AuPd2Sn in P4/mmm by DFT-r2SCAN -> unit-cell edge length a 4.040 angstrom, unit cell dimension c 8.318 angstrom
GaGeY in P3m1 by DFT-r2SCAN -> unit-cell edge length a 4.103 angstrom, unit cell dimension c 4.326 angstrom
TiRh7 in Fm-3m, Zr substituting for Ti, 1 in 4 by DFT-r2SCAN -> unit-cell edge length a 7.645 angstrom, average distance from the dopant site to its 12 nearest neighbors 2.752 angstrom, lattice volume change on a per-atom basis 1.082 %
RbMgSbBr6 in P312 by DFT-HSE06 -> unit-cell edge length a 7.134 angstrom, unit cell dimension c 7.721 angstrom